r²SCAN gives LuScMn2Si2 (lutetium scandium manganese silicide) (P21/c, monoclinic) a density of 6.21 g/cm³, an energy above competing phases of 4 meV/atom, a cohesive energy of 4.69 eV/atom and a states at Fermi level of 0.66 per eV per atom.

r²SCAN predicts that In4Si (indium silicide) (P21/m, monoclinic) has a density of 6.25 g/cm³, a cohesive energy of 2.84 eV/atom and a states at Fermi level of 0.32 per eV per atom.

r²SCAN+rVV10 predicts that Sc2SiTe5 (P-1, triclinic) has a density of 5.15 g/cm³, an energy above competing phases of 24 meV/atom and a cohesive energy of 4.15 eV/atom.

HSE06+D3 gives MnTiTe2 (manganese titanium telluride) (Pbcn, orthorhombic) a density of 6.46 g/cm³.

r²SCAN predicts that NaLi4Sc6Cr3O36C10 (P-1, triclinic) has a density of 3.16 g/cm³, an energy above competing phases of 18 meV/atom and a cohesive energy of 6.00 eV/atom.

r²SCAN gives Cr3Zn3C (Fd-3m) a density of 7.15 g/cm³, an energy above competing phases of 98 meV/atom, a cohesive energy of 3.19 eV/atom and a states at Fermi level of 0.23 per eV per atom.

r²SCAN+rVV10 gives Ni3RuSb3 (nickel ruthenium antimonide) (Cc, monoclinic) a density of 9.40 g/cm³, an energy above competing phases of 59 meV/atom, a cohesive energy of 4.43 eV/atom and a states at Fermi level of 0.60 per eV per atom.

r²SCAN+U gives HgNiO2 (mercury nickel oxide) (P63/mmc, hexagonal) a density of 9.34 g/cm³ and an energy above competing phases of 13 meV/atom.

r²SCAN predicts that TiNbS (titanium niobium sulfide) (P4/nmm, tetragonal) has a density of 5.57 g/cm³, an energy above competing phases of 74 meV/atom, a cohesive energy of 5.72 eV/atom and a states at Fermi level of 0.55 per eV per atom.

r²SCAN predicts that Be7BO7N (P3m1, trigonal) has a density of 3.09 g/cm³, an energy above competing phases of 48 meV/atom and a cohesive energy of 6.32 eV/atom.

r²SCAN+U predicts that FeIn2AlO6 (P-6m2) has a density of 5.98 g/cm³ and an energy above competing phases of 27 meV/atom.

r²SCAN predicts that Li4AgNiO3 (lithium silver nickel oxide) (P4/mmm, tetragonal) has a density of 4.33 g/cm³, an energy above competing phases of 177 meV/atom, a cohesive energy of 3.90 eV/atom and a states at Fermi level of 0.17 per eV per atom.

r²SCAN gives SrGePN3 (Pna21) a density of 4.75 g/cm³, an energy above competing phases of 100 meV/atom and a cohesive energy of 4.68 eV/atom.

r²SCAN gives Cs2Se2O7 (P1) a density of 3.57 g/cm³ and a cohesive energy of 3.59 eV/atom.

r²SCAN gives Ba2O(O2) (C2/m) a density of 5.69 g/cm³, an energy above competing phases of 7 meV/atom and a cohesive energy of 4.87 eV/atom.

r²SCAN predicts that IrSr2SiSe6 (P21, monoclinic) has a density of 5.55 g/cm³, an energy above competing phases of 57 meV/atom and a cohesive energy of 4.25 eV/atom.

r²SCAN predicts that LaAu2InO4 (P-1) has a density of 9.54 g/cm³, an energy above competing phases of 92 meV/atom, a cohesive energy of 4.82 eV/atom and a states at Fermi level of 0.07 per eV per atom.

r²SCAN predicts that (AsF3)(BF3) (P21/c) has a density of 2.79 g/cm³, an energy above competing phases of -1 meV/atom and a cohesive energy of 4.43 eV/atom.

r²SCAN gives CsRuO6Cl (P-1, triclinic) a density of 2.91 g/cm³, an energy above competing phases of 45 meV/atom and a cohesive energy of 3.68 eV/atom.

r²SCAN predicts that InMoO3 (indium molybdenum oxide) (Pc, monoclinic) has a density of 6.16 g/cm³, an energy above competing phases of 35 meV/atom, a cohesive energy of 5.16 eV/atom and a states at Fermi level of 0.10 per eV per atom.

r²SCAN gives Mn4OsIr2Ga intermetallic (I4/mmm, tetragonal) a density of 13.08 g/cm³, an energy above competing phases of 0 meV/atom, a cohesive energy of 5.12 eV/atom and a states at Fermi level of 0.51 per eV per atom.

r²SCAN+U predicts that CoIrO3 (cobalt iridium oxide) (C2/m, monoclinic) has a density of 8.66 g/cm³ and an energy above competing phases of 139 meV/atom.

r²SCAN gives Sr2Y2Se5 (strontium yttrium selenide) (Pnma, orthorhombic) a density of 4.80 g/cm³, an energy above competing phases of 24 meV/atom and a cohesive energy of 4.99 eV/atom.

r²SCAN predicts that Ga7RuO7 (P21/c) (no spin) has a density of 6.99 g/cm³, a cohesive energy of 4.73 eV/atom and a states at Fermi level of 0.094 per eV per atom.

r²SCAN predicts that Sr4Y2Se12P2 (P-1, triclinic) has a density of 4.21 g/cm³, an energy above competing phases of 114 meV/atom and a cohesive energy of 4.12 eV/atom.

r²SCAN predicts that W3In intermetallic (P4/nmm, tetragonal) has a density of 15.01 g/cm³, an energy above competing phases of 24 meV/atom, a cohesive energy of 6.55 eV/atom and a states at Fermi level of 0.40 per eV per atom.

r²SCAN+rVV10 predicts that ordered Sb2Se2.5S0.5 (R-3m, rhombohedral) has a density of 5.69 g/cm³, an energy above competing phases of 21 meV/atom and a cohesive energy of 3.05 eV/atom.

r²SCAN predicts that FeScO3 (iron scandium oxide) (Cm, monoclinic) has a density of 4.34 g/cm³ and a cohesive energy of 6.11 eV/atom.

r²SCAN gives ScZr5O9Se2F (Pmm2) a density of 5.70 g/cm³, an energy above competing phases of 69 meV/atom and a cohesive energy of 6.92 eV/atom.

r²SCAN gives YCu4In intermetallic (Cmmm, orthorhombic) a density of 7.79 g/cm³, an energy above competing phases of 68 meV/atom, a cohesive energy of 3.92 eV/atom and a states at Fermi level of 0.46 per eV per atom.

r²SCAN predicts that CaAg2S2 (calcium silver sulfide) (I41/amd, tetragonal) has a density of 4.92 g/cm³, an energy above competing phases of 49 meV/atom and a cohesive energy of 3.76 eV/atom.

r²SCAN predicts that Co4CuC4 (cobalt copper carbide) (R3m, rhombohedral) has a density of 6.11 g/cm³, an energy above competing phases of 82 meV/atom, a cohesive energy of 5.84 eV/atom and a states at Fermi level of 0.29 per eV per atom.